DFT results

crystal; symmetry; case; functional; remark; result
TaReS2Se2; P3m1; -; r2SCAN+rVV10; -; "density of states within about 0.2 eV of the Fermi level 0.572 states/eV per atom; spin polarisation near the Fermi level 21.35 %; largest spin moment on one atom 0.556 μB"
MoSiC2; P3m1; -; PW91; -; density of states within about 0.2 eV of the Fermi level 0.463 states/eV per atom
W3GeSi5; Fmm2; -2% strain applied along the [001] axis; PBE+SOC; doubtful; density of states within about 0.2 eV of the Fermi level 0.084 states/eV per atom
Mn3Te4; R-3m; -; rev-vdW-DF2; -; "density of states within about 0.2 eV of the Fermi level 0.900 states/eV per atom; spin polarisation near the Fermi level -0.46 %; largest spin moment on one atom 3.030 μB"